[rev-vdW-DF2//r2SCAN+rVV10] α-cristobalite SiO2(101) with a single-silanol density of 4.9 nm⁻², reaction O-TaCl4* + H2 → O-TaHCl3* + HCl (co-reactant's ligand exchange; following O-H* + TaCl5 → O-TaCl4* + HCl; the grafted Ta is bonded to one O and one OH of the surface), slab area 1.63 nm² per cell (remark: r2SCAN+rVV10 missed its lab check on barriers): E(TS) − E(adsorbed reactants) = 1.36 eV, energy of the activated complex with the isolated reactants taken as zero = 1.27 eV, reverse activation energy relative to the adsorbed products = 0.10 eV, overall E_a (max. rise from any state to a later state, incl. desorption) = 1.51 eV
[RPBE//r2SCAN+rVV10] β-Si3N4(0001) with 6.0 × 10¹⁴ NH2/cm² and 6.0 × 10¹⁴ NH/cm², etch step (*N)2(*NH)Si(SH) + HF(g) + H2O(g) → (*N)2(*NH)SiF + H2O(g) + H2S(g) (HF replacing SH, with H2O as the proton's relay), supercell cross-section 1.50 nm² (remark: r2SCAN+rVV10 missed its lab check on barriers; a barrierless path may exist; a higher saddle may lie on the way): E(TS) − E(adsorbed reactants) = 2.01 eV
[r2SCAN+rVV10] H-terminated Ge(110) with one H per top-layer Ge atom, etch step Br2(g) → Br (held as an anion, near the surface but with no covalent bond to it) + Br (on the site's own Ge and its neighbour Ge), with the surface's Ge-Ge (the named bond) parted (the first reaction of Br2 near the Ge-Ge chain bond of (*Ge)(*GeH)2GeBr), 1.36 nm^2 surface supercell (remark: this method missed its lab check on barriers; a lower path may exist; another bond may react more easily): forward activation barrier starting from the adsorbed reactant = 0.77 eV, relative energy of the transition state, with the separated reactants as zero = 0.38 eV, reverse barrier = 0.21 eV, E_a,overall (largest rise from any state to a later one) = 0.77 eV
[HSE06-D3(BJ)//r2SCAN+rVV10] GaN(0001), with OH on three in four of the top Ga atoms and H2O on the rest, reaction O-H* + AlMe3 → O-AlMe2* + CH4 (first ligand exchange), 1.05 nm² cell (remark: r2SCAN+rVV10 missed its lab check on barriers; other bonds change too; the polar slab has an unscreened field): surface reaction barrier from the adsorbed reactant, E_act = 0.42 eV